First-principles data

Crystal	System	Functional	Remark	Result
zinc on the hafnium site near the interface of a-HfO2 on a-InGa3Zn2O8	layer: amorphous HfO2, distance from interface 2: 2.5 Å, bonded atoms: 6 O	HISS	one site in one model; a metastable level in HSE06; includes a wider rearrangement of the stack; involves a charge at which the stack's own anions bond to each other; the same calculation in HSE06 missed its lab check	(+2/+1) charge transition level above the a-InGa3Zn2O8 VBM 2.18 eV
nitrogen on the oxygen site near the interface of a-Al2O3 on a-InGa3Zn2O8	at a depth of 6.3 Å in amorphous InGa3Zn2O8 from interface 1	hybrid DFT (HSE06)	one site in one model; one charge is only metastable; the glass itself may hold the carrier; includes a wider rearrangement of the stack; an unsure charge correction; this method missed its lab check	(+4/+3) charge transition level above the a-InGa3Zn2O8 VBM 3.19 eV